{"compound": "Na₂Ba₂OTe₂", "space_group": "#139", "method": "r²SCAN+rVV10", "magnetization M [μ_B/atom]": 0.00}
{"compound": "Sr4GaGe3", "space_group": "Pmm2", "method": "DFT (r2SCAN)", "volume [Å^3/atom]": 29.4}
{"compound": "Sb₂O₃", "space_group": "#155", "method": "DFT (r2SCAN)", "magnetization M [μ_B/atom]": 0.00}
{"compound": "RbNaBe₂F₆", "space_group": "#1", "method": "r²SCAN+rVV10", "volume [Å^3/atom]": 13.7}
{"compound": "Ra₂ZrSe₄", "space_group": "#139", "method": "derived from perturbation theory for the dielectric response (r²SCAN)", "greatest of the three principal refractive indices": 2.81, "maximum principal value of the zirconium Born effective charge tensor [e]": 8.56}
{"compound": "CdAl2Te4", "space_group": "I-42m", "method": "DD-r²SCANH with spin-orbit coupling", "theoretical electronic band gap [eV]": 2.25}
{"compound": "ThScB₄", "space_group": "#191", "method": "phonons alone in r²SCAN, at 300 K", "electron mean free path λ at 300 K (r2SCAN) [nm]": 13.9}
{"compound": "MgZr₃N₄", "space_group": "#221", "method": "DFT (r2SCAN)", "ΔHf [eV atom⁻¹]": -1.81}
{"compound": "Ba3NbSb3O", "space_group": "Pnma", "method": "r²SCAN+rVV10 with independent particles and HSE06's gap, where absorption reaches 1 per μm", "remark": "by direct transitions alone, 0.16 eV above the indirect gap", "threshold energy hν for an absorption coefficient of 1 per micron [eV]": 1.34}
{"compound": "Ag₂InGaS₄", "space_group": "#82", "method": "DFT (r2SCAN)", "magnetization M [μ_B/atom]": 0.00}
{"compound": "Na₂Ti₂As₂O", "space_group": "#139", "method": "r²SCAN+rVV10", "theoretical direct gap Eg^dir [eV]": 0.31}
{"compound": "K₄ZrSe₄", "space_group": "#215", "method": "DFT (r2SCAN)", "volume [Å^3/atom]": 34.2}
{"compound": "KPbCoO₄", "space_group": "#13", "method": "a learned potential, which relaxed it where DFT didn't", "volume V from ML-potential-only geometry optimization [Å^3/atom]": 14.63, "ΔEf (MLIP-only relaxation) [eV atom⁻¹]": -1.288, "energy above hull (E_hull) from relaxation with only a machine learning interatomic potential [meV/atom]": 43}
{"compound": "IBr₅Cl₄", "space_group": "#79", "method": "rev-vdW-DF2", "ΔHf [eV atom⁻¹]": -0.01}
{"compound": "CaNiO₃", "space_group": "#167", "method": "DFT (r2SCAN)", "theoretical electronic band gap [eV]": 0.11}
{"compound": "Th4PdAg", "space_group": "I422", "method": "DFT (r2SCAN)", "magnetization M [μ_B/atom]": 0.00}
{"compound": "ReTcZn", "space_group": "P-3m1", "system": "no spin", "method": "DFT (r2SCAN)", "volume [Å^3/atom]": 14.4}
{"compound": "KSbI4", "space_group": "C2/m", "method": "a calculation of effective masses (r²SCAN on HSE06+D3's structure, without spin-orbit coupling)", "avg. mh* [m_e]": 0.65, "conduction-band density of states effective mass [m_e]": 2.97, "minimum directional electron effective mass [m_e]": 0.25, "m*e along the heaviest axis [m_e]": 11.58, "interband spacing to the next-higher band at the electron band edge [eV]": 0.62, "density of states effective mass of holes mdh [m_e]": 1.26}
{"compound": "BaSrSb", "space_group": "#139", "method": "r²SCAN+rVV10", "volume [Å^3/atom]": 40.2}
{"compound": "Cs2Ge2IBr5", "space_group": "Pm", "method": "r²SCAN+rVV10", "volume [Å^3/atom]": 36.2}
{"compound": "Cs₂TeI₂Cl₄", "space_group": "#139", "method": "r²SCAN+rVV10", "magnetization M [μ_B/atom]": 0.00}
{"compound": "Li5La3", "space_group": "P4/mmm", "method": "DFT (r2SCAN)", "theoretical electronic band gap [eV]": 0.00}
{"compound": "1T-Ta₂CS₂", "method": "r²SCAN+rVV10, from the Fermi surface", "average plasma frequency [eV]": 4.17}
{"compound": "ScRhH₃", "space_group": "#74", "method": "DFT (r2SCAN)", "magnetization M [μ_B/atom]": 0.00}
{"compound": "KSrTaO₄", "space_group": "#129", "method": "DFT (r2SCAN)", "ΔHf [eV atom⁻¹]": -3.00}
{"compound": "Ca2PbSnSe4", "space_group": "Cmmm", "method": "DFT (r2SCAN)", "ε∞": 14.39}
{"compound": "SbOBr", "space_group": "Pnma", "method": "r²SCAN+D4", "highest ¹²¹Sb NQR frequency [MHz]": 127.2}
{"compound": "alpha-ThC₂", "method": "DFT (r2SCAN)", "magnetization M [μ_B/atom]": 0.00}
{"compound": "PbWO4", "space_group": "Cc", "method": "DFT (r2SCAN)", "effective mass of electrons [m_e]": 2.08}
{"compound": "CrB-type NbB", "space_group": "#63", "method": "DFT-PBEsol", "isochoric thermal pressure coefficient γV at 300 K calculated with PBEsol [MPa/K]": 3.98}
{"compound": "Na₂HgSiTe₄", "space_group": "#121", "method": "hybrid DFT (HSE06)", "magnetization M [μ_B/atom]": 0.00}
{"compound": "Y₅Si₃", "space_group": "#193", "method": "r²SCAN+rVV10", "ΔHf [eV atom⁻¹]": -0.80}